Simulation summary

RPBE on r2SCAN geometries predicts that Mgᵢ migration in IrSi (space group Pnma) (short axis b, intermediate axis a, long axis c) (remark: not checked against measurements) has an energy barrier for migration parallel to [010] of 1.24 eV, a migration energy in the (100) plane of 1.70 eV, a migration energy for three-dimensional diffusion of 2.02 eV, a dissolution energy of Mg at the rate-limiting saddle point (reference: bulk magnesium) of 2.74 eV, an energy of the true interstitial relative to the lowest-energy configuration, in which it occupies a host site of 0.88 eV and a migration barrier for purely interstitial diffusion, without occupying a host lattice site of 0.82 eV.

RPBE on r2SCAN geometries predicts that Snᵢ migration in VN (space group P6̄m2) (remark: not checked against measurements) has a migration energy in the (001) plane of 1.90 eV and a dissolution energy of Sn at the rate-limiting saddle point (reference: bulk tin) of 16.98 eV.

DFT-PBEsol predicts that Cuᵢ migration in anatase TiO₂ (space group I4₁/amd) (path: the lowest for long-range travel, charge +1) (remark: not checked against measurements) has an activation energy for migration of 0.54 eV, an activation volume for migration (positive when the barrier increases with pressure) of 1.4 Å³, a biaxial strain sensitivity of the activation energy for migration, (001) plane, tension positive of -22 meV/%, a minimum strain derivative of the migration barrier over orientations, uniaxial stress along [100] (tensile strain positive) of -67 meV/% and a maximum strain derivative of the migration barrier over orientations, uniaxial stress along [100] (tensile strain positive) of 49 meV/%.

DFT (r2SCAN) predicts that diffusion of the pair of substitutional S and a vacancy on Co sites in bulk fluorite CoSi2 (remark: not checked against measurements; a path might leave an antisite behind) has a diffusion barrier of 2.41 eV.

DFT (r2SCAN) gives Ta migration by the vacancy mechanism in TiB2 (space group P6/mmm) (on Ti's site, paired with a vacancy of Ti) (remark: not checked against measurements; activation energies built on it missed their lab check) a migration energy in the (001) plane of 7.69 eV, an upper bound on the migration barrier for three-dimensional diffusion of 10.85 eV and a highest transition-state energy among the impurity hops, referenced to the ground-state impurity–vacancy complex of 7.69 eV.

RPBE on r2SCAN geometries gives vacancy-mediated migration of Ti in WC (space group P6̄m2) (occupying the W lattice site, associated with a missing W atom) (remark: not checked against measurements; activation energies built on it missed their lab check) a migration energy in the (001) plane of 3.78 eV, an upper bound on the migration barrier for three-dimensional diffusion of 4.03 eV and a highest transition-state energy among the impurity hops, referenced to the ground-state impurity–vacancy complex of 2.14 eV.

DFT-PBEsol predicts that diffusion of the interstitial O along the (110) twin boundary in MnP-type NiSi (remark: not checked against measurements; some host atoms leave their sites in the lowest form) has a barrier height for diffusive migration along [001] of 1.15 eV, a barrier height for diffusive migration along [11̄0] of 1.15 eV, a migration barrier along the easiest direction, referenced to bulk of 0.60 eV and a migration barrier in the easiest direction minus the bulk's, plus the segregation energy of -0.09 eV.

PBEsol on r2SCAN geometries predicts that Naᵢ migration in TaN (space group P6̄2m) (remark: not checked against measurements) has a migration energy in the (001) plane of 1.60 eV and a migration energy for three-dimensional diffusion of 1.60 eV.

DFT-PBEsol gives diffusion of the interstitial C in bulk IrAl (remark: the same calculation in r2SCAN missed its lab check) a diffusion barrier of 0.22 eV.

RPBE predicts that diffusion of the interstitial O along the Σ5 (310)[001] symmetric tilt grain boundary in CsCl-type RhAl (remark: not checked against measurements) has a barrier height for diffusive migration along [001] of 0.95 eV, a barrier height for diffusive migration along [13̄0] of 3.09 eV, a migration barrier along the easiest direction, referenced to bulk of 0.58 eV and a migration barrier in the easiest direction minus the bulk's, plus the segregation energy of -1.99 eV.

RPBE gives diffusion of the pair of substitutional Mn and a vacancy on Al sites along the Σ3 (112)[1-10] symmetric tilt grain boundary in L12 Al3Sc (remark: not checked against measurements) a barrier height for diffusive migration along [11̄0] of 1.36 eV, a barrier height for diffusive migration along [111̄] of 1.00 eV, a migration barrier along the easiest direction, referenced to bulk of -0.07 eV and a migration barrier in the easiest direction minus the bulk's, plus the segregation energy of -0.45 eV.

optB86b-vdW on r2SCAN geometries gives Cd migration by the vacancy mechanism in WSi2 (space group I4/mmm) (on Si's site, paired with a vacancy of Si) (remark: not checked against measurements; activation energies built on it missed their lab check) a migration energy in the (001) plane of 0.75 eV, an upper bound on the migration barrier for three-dimensional diffusion of 1.41 eV and a highest transition-state energy among the impurity hops, referenced to the ground-state impurity–vacancy complex of 0.47 eV.

DFT-PBEsol gives Co migration by the vacancy mechanism in Ta (space group Im-3m) (path: the lowest for long-range travel, on Ta's site, paired with a vacancy of Ta) an activation energy for migration of 1.63 eV.

PBEsol on r2SCAN geometries predicts that Niᵢ migration in Ta₂AlC (space group P6₃/mmc) (remark: not checked against measurements) has a migration energy in the (001) plane of 0.97 eV, an upper bound on the migration barrier for three-dimensional diffusion of 7.23 eV and a dissolution energy of Ni at the rate-limiting saddle point (reference: bulk nickel) of 0.95 eV.

RPBE on r2SCAN geometries predicts that La migration by the vacancy mechanism in RuSi (space group Pm-3m) (on Si's site, paired with a vacancy of Si) (remark: not checked against measurements; activation energies built on it missed their lab check) has a migration energy for three-dimensional diffusion of 1.41 eV and a highest transition-state energy among the impurity hops, referenced to the ground-state impurity–vacancy complex of 0.85 eV.

RPBE on r2SCAN geometries gives vacancy-mediated migration of Sc in W (space group Im3̄m) (occupying the W lattice site, associated with a missing W atom) (remark: not checked against measurements) a migration energy for three-dimensional diffusion of 1.68 eV, a highest transition-state energy among the impurity hops, referenced to the ground-state impurity–vacancy complex of 0.79 eV and a binding energy of the solute–vacancy pair (positive values mean binding) of 0.09 eV.

PBEsol on r2SCAN geometries gives vacancy-mediated migration of Li in Hf (space group P6₃/mmc) (occupying the Hf lattice site, associated with a missing Hf atom) (remark: not checked against measurements) a migration energy in the (001) plane of 0.83 eV, an upper bound on the migration barrier for three-dimensional diffusion of 0.95 eV, a highest transition-state energy among the impurity hops, referenced to the ground-state impurity–vacancy complex of 0.62 eV and a binding energy of the solute–vacancy pair (positive values mean binding) of 0.02 eV.

DFT (r2SCAN) predicts that vacancy-mediated migration of Hf in Ta₂N (space group P3̄1m) (occupying the Ta lattice site, associated with a missing Ta atom) (remark: not checked against measurements; activation energies built on it missed their lab check) has a migration energy in the (001) plane of 3.72 eV, an upper bound on the migration barrier for three-dimensional diffusion of 4.40 eV and a highest transition-state energy among the impurity hops, referenced to the ground-state impurity–vacancy complex of 3.72 eV.

hybrid DFT (HSE06) predicts that Ptᵢ migration in theta-Al₂O₃ (path: the lowest for long-range travel along one line, charge 0) (remark: not checked against measurements) has an activation energy for migration of 0.96 eV, an activation volume for migration (positive when the barrier increases with pressure) of 2.0 Å³, a biaxial strain sensitivity of the activation energy for migration, (001) plane, tension positive of -46 meV/% and a slope of the hopping barrier versus tensile strain for uniaxial loading along [100] of -15 meV/%.

PBEsol on r2SCAN geometries predicts that Sb migration by the vacancy mechanism in OsAl (space group Pm-3m) (on Al's site, paired with a vacancy of Al) (remark: not checked against measurements; an upper bound; activation energies built on it missed their lab check) has a migration energy for three-dimensional diffusion of 4.00 eV and a highest transition-state energy among the impurity hops, referenced to the ground-state impurity–vacancy complex of 3.77 eV.

RPBE on r2SCAN geometries predicts that vacancy-mediated migration of Cd in NbN (space group P6̄m2) (occupying the N lattice site, associated with a missing N atom) (remark: not checked against measurements; an upper bound; a structure wasn't relaxed in its final electronic state; activation energies built on it missed their lab check) has a migration energy in the (001) plane of 2.69 eV, an upper bound on the migration barrier for three-dimensional diffusion of 3.78 eV and a highest transition-state energy among the impurity hops, referenced to the ground-state impurity–vacancy complex of 1.17 eV.

RPBE gives diffusion of the pair of substitutional Cl and a vacancy on Si sites along the coincidence interface of tetragonal MoSi2(110) with Si-terminated 3C-SiC(111) (matched at 4:9 surface cells, rotated by 0.1°, SiC strained by -2% and -2.3%) (remark: the same calculation in r2SCAN missed its lab check; an idealized interface) a barrier height for diffusive migration along [1̄11] of 3.02 eV, a migration barrier in the plane, perpendicular to [1̄11] of 3.02 eV, a migration barrier along the easiest direction, referenced to bulk of 1.65 eV and a migration barrier in the easiest direction minus the bulk's, plus the segregation energy of -1.26 eV.

DFT (r2SCAN) predicts that Hf migration by the vacancy mechanism in Ru2Al3 (space group I4/mmm) (starting from Hf on Ru's site and a vacancy of Ru, whose lowest pair has Hf moved to Al's site) (remark: not checked against measurements; an upper bound; activation energies built on it missed their lab check) has a migration energy in the (001) plane of 3.16 eV, an upper bound on the migration barrier for three-dimensional diffusion of 6.93 eV and a highest transition-state energy among the impurity hops, referenced to the ground-state impurity–vacancy complex of 1.79 eV.

RPBE on r2SCAN geometries predicts that vacancy-mediated migration of Zn in V₂N (space group P3̄1m) (occupying the V lattice site, associated with a missing V atom) (remark: not checked against measurements; a structure wasn't relaxed in its final electronic state; activation energies built on it missed their lab check) has a migration energy in the (001) plane of 2.53 eV, an upper bound on the migration barrier for three-dimensional diffusion of 2.70 eV and a highest transition-state energy among the impurity hops, referenced to the ground-state impurity–vacancy complex of 0.49 eV.

PBEsol on r2SCAN geometries gives Ga migration by the interstitial mechanism in V2AlC (space group P63/mmc) (remark: not checked against measurements) a migration energy in the (001) plane of 0.24 eV, an upper bound on the migration barrier for three-dimensional diffusion of 6.54 eV and a dissolution energy of Ga at the rate-limiting saddle point (reference: bulk gallium) of 3.26 eV.

DFT-PBEsol predicts that Pᵢ migration in c-BN (path: the lowest for long-range travel, charge +1) (remark: not checked against measurements) has an activation energy for migration of 3.71 eV.

optB86b-vdW on r2SCAN geometries predicts that vacancy-mediated migration of K in TiC (space group Fm3̄m) (occupying the Ti lattice site, associated with a missing Ti atom) (remark: not checked against measurements; an upper bound; a lower path may be missing; activation energies built on it missed their lab check) has a migration energy for three-dimensional diffusion of 5.01 eV and a highest transition-state energy among the impurity hops, referenced to the ground-state impurity–vacancy complex of 1.30 eV.

optB86b-vdW on r2SCAN geometries gives vacancy-mediated migration of Y in NiAl (space group Pm3̄m) (occupying the Al lattice site, associated with a missing Al atom) (remark: not checked against measurements; activation energies built on it missed their lab check) a migration energy for three-dimensional diffusion of 2.21 eV and a highest transition-state energy among the impurity hops, referenced to the ground-state impurity–vacancy complex of 2.21 eV.

DFT (r2SCAN) predicts that Gaᵢ migration in bixbyite Y₂O₃ (path: the lowest for long-range travel, charge +3) (remark: not checked against measurements) has an activation energy for migration of 1.39 eV, an activation volume for migration (positive when the barrier increases with pressure) of -3.6 Å³, a lowest slope of migration energy vs. tensile biaxial strain in the (001) plane among hop orientations of -17 meV/%, a strain derivative of the migration barrier for biaxial strain in the (001) plane (tensile positive), maximum over orientations of 70 meV/%, a minimum strain derivative of the migration barrier over orientations, uniaxial stress along [110] (tensile strain positive) of -51 meV/% and a maximum strain derivative of the migration barrier over orientations, uniaxial stress along [110] (tensile strain positive) of 86 meV/%.

DFT (r2SCAN) predicts that vacancy-mediated migration of Rh in Nb₂N (space group P3̄1m) (occupying the Nb lattice site, associated with a missing Nb atom) (remark: not checked against measurements; activation energies built on it missed their lab check) has a migration energy in the (001) plane of 2.99 eV, an upper bound on the migration barrier for three-dimensional diffusion of 3.22 eV and a highest transition-state energy among the impurity hops, referenced to the ground-state impurity–vacancy complex of 1.94 eV.

hybrid DFT (HSE06) predicts that diffusion of the N_O-V_O complex in zircon (ZrSiO₄) (path: the lowest for long-range travel, charge -1) (remark: not checked against measurements) has an activation energy for migration of 3.88 eV.

RPBE predicts that diffusion of the pair of substitutional S and a vacancy on Si sites along the coincidence interface of tetragonal WSi2(110) with Ta-terminated WC-type TaN(0001) (coincidence-site match of 4:9 surface cells, θ = 0.2°, TaN strain 3.1%, 2.3%) (remark: the same calculation in r2SCAN missed its lab check; an idealized interface) has a barrier height for diffusive migration along [1̄11] of 2.46 eV, a migration barrier in the plane, perpendicular to [1̄11] of 2.46 eV, a migration barrier along the easiest direction, referenced to bulk of 1.30 eV and a migration barrier in the easiest direction minus the bulk's, plus the segregation energy of -0.63 eV.